First-principles data

Pt7Ag2 in P-31m, Pd substituting for Pt (next to 6 Ag and 6 Pt), 1 in 21 by GGA-PBEsol => N(E) within ~0.4 eV of E_F 1.105 states/eV per atom
Rh4Zn2SnSi in P4/mmm, neutral C interstitial, 32-atom cell by HSE => N(E) within ~0.4 eV of E_F 0.217 states/eV per atom
W₄Mo₃ in C2/m, neutral Va_W center (site 2 of 2), supercell of 28 atoms by WC => N(E) within ~0.4 eV of E_F 0.580 states/eV per atom
Ta₂WVS₈ in Imm2, neutral Va_Ta center, supercell of 24 atoms by r2SCAN+rVV10+SOC => N(E) within ~0.4 eV of E_F 0.473 states/eV per atom
Zr3IrCoNiAl3 in P3, neutral Ir-on-Zr antisite, 27-atom cell by r²SCAN => N(E) within ~0.4 eV of E_F 0.550 states/eV per atom
La₂Pt₃Al₄Sn in P4̄m2, Ga_Sn center, 1 in every 4 substituted by HSE => N(E) within ~0.4 eV of E_F 0.491 states/eV per atom
LaRh₆Sn₄ in P6̄m2 by r2SCAN-L => N(E) within ~0.4 eV of E_F 0.492 states/eV per atom
Ba₂Ag in P3̄m1, Li_Ag center, 1 in every 9 substituted by r²SCAN => N(E) within ~0.4 eV of E_F 1.088 states/eV per atom
CaLaCo₄P₄ in P4/mmm by HSE => N(E) within ~0.4 eV of E_F 0.349 states/eV per atom, spin polarization near the Fermi level 1.86 %, maximum site-projected spin moment 1.000 μ_B
Ti3Cu in Pm-3n, neutral Ti-on-Cu antisite, 32-atom cell by r2SCAN+rVV10 => N(E) within ~0.4 eV of E_F 1.240 states/eV per atom
HfNi₂Si₂ in I4/mmm, Cd_Ni center, 1 in every 10 substituted by HISS => N(E) within ~0.4 eV of E_F 0.279 states/eV per atom
WMoRuNi in Pmm2 by GGA-PBEsol => N(E) within ~0.4 eV of E_F 0.958 states/eV per atom
La₆Co₆Ni₆As₁₁P in C222 by DFT-LDA => N(E) within ~0.4 eV of E_F 0.622 states/eV per atom
La2Pd6BSn in C2/m, neutral La-on-Pd antisite, 30-atom cell by HSE => N(E) within ~0.4 eV of E_F 0.336 states/eV per atom
Ag₄Au₄Sn in Imm2 by GGA-PBEsol => N(E) within ~0.4 eV of E_F 0.288 states/eV per atom, largest normal-mode wavenumber at the simulation cell's Brillouin-zone center 143.9 cm^-1, energy of mixing ΔE_mix (reference states: Au₈Sn and Ag₈Sn, both in space group I4/mmm) -43.59 meV per atom
Ir₂Zn₂Ga in P4/mbm, neutral Ir_Ga center, supercell of 30 atoms by OFR2 => N(E) within ~0.4 eV of E_F 0.338 states/eV per atom
ZrTi₂VS₈ in P1̄, neutral Tiᵢ center, supercell of 36 atoms by r²SCAN => N(E) within ~0.4 eV of E_F 0.263 states/eV per atom, spin polarization near the Fermi level 67.57 %, total spin moment m_s of the cell 6.99 μ_B, maximum site-projected spin moment 1.832 μ_B
zirconium diselenide (ZrSe₂) in C2/m by vdW-DF3-opt2 => N(E) within ~0.4 eV of E_F 0.262 states/eV per atom
Cr₂WMoC₄ in Pmm2, Ni_Cr center (site 2 of 2), 1 in every 8 substituted by rVV10 => N(E) within ~0.4 eV of E_F 0.372 states/eV per atom
CaTiIr₂Ge in I4̄m2, neutral Va_Ti center, supercell of 25 atoms by r2SCAN+SOC => N(E) within ~0.4 eV of E_F 0.558 states/eV per atom
Hf2Zr5TaN8 in P1 by r2SCAN+D3(BJ)-ATM => N(E) within ~0.4 eV of E_F 0.263 states/eV per atom
CaNiSi2 in C2/c by HSE => N(E) within ~0.4 eV of E_F 0.324 states/eV per atom
FeCoPd₂P₂ in P4̄m2 by BLYP => N(E) within ~0.4 eV of E_F 0.588 states/eV per atom
Sc5GeSe5 in C2/m by HSE => N(E) within ~0.4 eV of E_F 0.197 states/eV per atom